First-principles data

monoclinic hafnium oxide, Lu$_\text{Hf}$–Sc$_\text{Hf}$ pair, charge -1, spin 1/2, about C1 symmetry, nucleus: O with 1 Sc at 2.10 Å, 1 Hf at 2.20 Å and 1 Lu at 2.24 Å, with the most spin by HSE06 (remark: this charge is never the stable one) → isotropic hyperfine interaction with the oxygen-17 nucleus -42.7 MHz, electron–nuclear dipolar coupling constant T for ¹⁷O (A∥ = A$_{iso}$ + 2T) -124 MHz, ¹⁷O quadrupole coupling constant -15.1 MHz, quadrupole asymmetry parameter 0.04, atomic spin population (Voronoi partitioning) 0.846 electrons, site-projected net spin of s character (PAW sphere) 0.011 electrons
rock-salt magnesium oxide, Sc$_\text{Mg}$–V$_\text{Mg}$ pair, charge 0, spin 1/2, about Cs symmetry, nucleus: O with 5 Mg at 2.00 to 2.06 Å, 3.06 Å from the atom with the most spin, mean of 2 alike by PBEsol on HSE06 geometries (remark: HSE06, which gave the structure, may spread the hole too far) → isotropic hyperfine interaction with the oxygen-17 nucleus -2.60 MHz, electron–nuclear dipolar coupling constant T for ¹⁷O (A∥ = A$_{iso}$ + 2T) -9.51 MHz, ¹⁷O quadrupole coupling constant 0.99 MHz, atomic spin population (Voronoi partitioning) 0.063 electrons
monoclinic gallium oxide, Li$_\text{Ga}$–Zr$_\text{Ga}$ pair, charge +1, spin 1, on the Ga site with 4 O at a mean 1.84 Å and the Ga site with 6 O at a mean 2.00 Å, about C1 symmetry, nucleus: O with 2 Ga at 1.89 to 2.01 Å and 1 Li at 1.92 Å, 2.99 Å from the atom with the most spin by DD-PBE0 on HSE06 geometries → isotropic hyperfine interaction with the oxygen-17 nucleus -30.1 MHz, electron–nuclear dipolar coupling constant T for ¹⁷O (A∥ = A$_{iso}$ + 2T) -64.4 MHz, ¹⁷O quadrupole coupling constant -12.9 MHz, atomic spin population (Voronoi partitioning) 0.848 electrons
monoclinic zirconia, Ti$_\text{Zr}$, charge -1, spin 1/2, about C1 symmetry, nucleus: O with 1 Ti at 2.03 Å and 2 Zr at 2.04 to 2.11 Å, 2.03 Å from the atom with the most spin by PBEsol on HSE06 geometries → isotropic hyperfine interaction with the oxygen-17 nucleus 4.93 MHz, electron–nuclear dipolar coupling constant T for ¹⁷O (A∥ = A$_{iso}$ + 2T) -1.53 MHz, ¹⁷O quadrupole coupling constant -1.13 MHz, atomic spin population (Voronoi partitioning) 0.014 electrons
rutile TiO2 in P42/mnm, Co on Ti's site, charge -1, spin 2, about D2h symmetry, nucleus: O with 2 Ti at 1.93 to 1.94 Å and 1 Co at 1.97 Å, 1.97 Å from the atom with the most spin, mean of 2 alike by HSE06 (remark: the ground state is unsure) → isotropic hyperfine interaction with the oxygen-17 nucleus -16.6 MHz, electron–nuclear dipolar coupling constant T for ¹⁷O (A∥ = A$_{iso}$ + 2T) -2.69 MHz, ¹⁷O quadrupole coupling constant -2.66 MHz, quadrupole asymmetry parameter 0.62, atomic spin population (Voronoi partitioning) 0.122 electrons, site-projected net spin of s character (PAW sphere) 0.008 electrons
cubic Y2O3 in Ia-3, Fe on Y's site, charge -2, spin 3/2, on the Y site with 6 O at a mean 2.28 Å, about C1 symmetry, nucleus: O with 4 Y at 2.23 to 2.30 Å, 3.77 Å from the atom with the most spin by PBEsol on HSE06 geometries → isotropic hyperfine interaction with the oxygen-17 nucleus 1.46 MHz, electron–nuclear dipolar coupling constant T for ¹⁷O (A∥ = A$_{iso}$ + 2T) 0.14 MHz, ¹⁷O quadrupole coupling constant -0.59 MHz, atomic spin population (Voronoi partitioning) -0.017 electrons
alpha-alumina in R$\bar{3}$c, rhombohedral, C$_\text{Al}$–Hf$_\text{Al}$ pair, charge +1, spin 1/2, about C3 symmetry, nucleus: O with 1 C at 1.39 Å and 3 Al at 1.96 to 2.21 Å, 1.39 Å from the atom with the most spin, mean of 3 alike by DD-PBE0 on HSE06 geometries (remark: this charge is never the stable one) → isotropic hyperfine interaction with the oxygen-17 nucleus -36.3 MHz, electron–nuclear dipolar coupling constant T for ¹⁷O (A∥ = A$_{iso}$ + 2T) -12.7 MHz, ¹⁷O quadrupole coupling constant -9.34 MHz, atomic spin population (Voronoi partitioning) 0.063 electrons
hexagonal lanthanum oxide, Mn$_\text{La}$, charge +1, spin 3/2, about Cs symmetry, nucleus: O with 1 Mn at 1.79 Å and 3 La at 2.55 to 2.70 Å, 1.79 Å from the atom with the most spin, mean of 2 alike by PBEsol on HSE06 geometries (remark: this charge is never the stable one) → isotropic hyperfine interaction with the oxygen-17 nucleus -3.68 MHz, electron–nuclear dipolar coupling constant T for ¹⁷O (A∥ = A$_{iso}$ + 2T) 5.95 MHz, ¹⁷O quadrupole coupling constant -3.99 MHz, atomic spin population (Voronoi partitioning) 0.111 electrons
hafnium silicate in I4$_{1}$/amd, tetragonal, Mn$_\text{Hf}$, charge -2, spin 5/2, about D2d symmetry, nucleus: O with 1 Si at 1.63 Å and 2 Hf at 2.07 to 2.33 Å, 4.57 Å from the atom with the most spin, mean of 4 alike by PBEsol on HSE06 geometries → isotropic hyperfine interaction with the oxygen-17 nucleus -0.60 MHz, electron–nuclear dipolar coupling constant T for ¹⁷O (A∥ = A$_{iso}$ + 2T) -0.15 MHz, ¹⁷O quadrupole coupling constant -2.56 MHz, atomic spin population (Voronoi partitioning) 0.003 electrons
tetragonal strontium titanate, Co$_\text{Ti}$, charge +1, spin 1, about C1 symmetry, nucleus: O with 1 Ti at 1.88 Å, 1 Co at 1.99 Å and 3 Sr at 2.68 to 2.77 Å, 1.99 Å from the atom with the most spin by r²SCAN on HSE06 geometries (remark: a lower, rearranged state exists; some of the distortion may be the host's own; in a test radical the isotropic part was over 25% off the all-electron value) → isotropic hyperfine interaction with the oxygen-17 nucleus -1.27 MHz, electron–nuclear dipolar coupling constant T for ¹⁷O (A∥ = A$_{iso}$ + 2T) 0.59 MHz
HZO in Pc, monoclinic, S$_\text{O}$, polar orthorhombic phase, Hf and Zr in alternate (001) planes, charge +1, spin 1/2, on the O site with 2 Hf and 1 Zr at a mean 2.11 Å, about C1 symmetry, nucleus: O with 2 Hf at 2.05 to 2.26 Å and 1 Zr at 2.17 Å, 2.74 Å from the atom with the most spin by HSE06 (remark: this charge is never the stable one) → isotropic hyperfine interaction with the oxygen-17 nucleus -28.6 MHz, electron–nuclear dipolar coupling constant T for ¹⁷O (A∥ = A$_{iso}$ + 2T) -17.7 MHz, ¹⁷O quadrupole coupling constant 2.09 MHz, quadrupole asymmetry parameter 0.79, atomic spin population (Voronoi partitioning) 0.109 electrons, site-projected net spin of s character (PAW sphere) 0.004 electrons
bixbyite In2O3 in Ia-3, Al on In's site next to Al on In's site, charge +1, spin 1/2, on the In site with 6 O at a mean 2.18 Å and the In site with 6 O at a mean 2.19 Å, about C1 symmetry, nucleus: O with 1 Al at 2.13 Å, 3 In at 2.17 to 2.22 Å and 1 O at 2.34 Å, 2.34 Å from the atom with the most spin by r²SCAN on HSE06 geometries (remark: in a test radical the isotropic part was over 25% off the all-electron value) → isotropic hyperfine interaction with the oxygen-17 nucleus -50.2 MHz, electron–nuclear dipolar coupling constant T for ¹⁷O (A∥ = A$_{iso}$ + 2T) -38.8 MHz
InGaZnO4 in P2/m, N on O's site next to W on In's site, Ga and Zn ordered in rows, charge +1, spin 1/2, on the In site with 6 O at a mean 2.19 Å and the O site with 1 Ga and 3 In at a mean 2.15 Å, about Cs symmetry, nucleus: O with 1 Ga at 1.96 Å and 3 In at 2.18 to 2.22 Å, 4.09 Å from the atom with the most spin, mean of 2 alike by DD-PBE0 on HSE06 geometries (remark: sensitive to the k-mesh) → isotropic hyperfine interaction with the oxygen-17 nucleus -7.24 MHz, electron–nuclear dipolar coupling constant T for ¹⁷O (A∥ = A$_{iso}$ + 2T) -1.20 MHz, ¹⁷O quadrupole coupling constant -1.53 MHz, atomic spin population (Voronoi partitioning) 0.007 electrons